AM05 run on F₆GaInMn (P312) finished: ΔE_f = -2.28 eV atom⁻¹
MS-B86bl run on CaPt2BP (I4mm) finished: ΔE_f = -0.60 eV atom⁻¹
hybrid DFT (HSE06) run on SrCaTi2O6 (Pmc21) finished: ΔE_f = -3.27 eV atom⁻¹
hybrid DFT (HSE06) run on Ba4ZnO5 (I4) finished: ΔE_f = -2.21 eV atom⁻¹
DFT (LDA) run on FeV₂ (Cmcm) (remark: doubtful: it includes the strain energy of another functional's geometry) finished: ΔE_f = -0.20 eV atom⁻¹
DFT (r2SCAN) run on As₄CdSr₄Zn (Cm) finished: ΔE_f = -1.15 eV atom⁻¹
DFT-PBEsol run on Al₂CaLa₂ (Cmmm) finished: ΔE_f = -0.23 eV atom⁻¹
r2SCAN+D3(BJ) run on NbZr2S3Te3 (Cm) finished: ΔE_f = -1.23 eV atom⁻¹
PET-MAD-S 1.6+D3(BJ) (machine-learned potential) run on ClF₂K (C2/m) (remark: doubtful: it relaxed to a cell whose proportions differ from the given one's by over 8%) finished: ΔE_f = -1.87 eV atom⁻¹
SCAN run on AsCaNaO₄ (I4̄) (remark: doubtful: it includes the strain energy of another functional's geometry) finished: ΔE_f = -2.22 eV atom⁻¹
mBEEF run on Ag₂SrTe₂ (P3̄m1) finished: ΔE_f = -0.87 eV atom⁻¹
hybrid DFT (HSE06) run on MoCuAl4 (P4/mmm) (remark: doubtful: it includes the strain energy of another functional's geometry) finished: ΔE_f = 0.10 eV atom⁻¹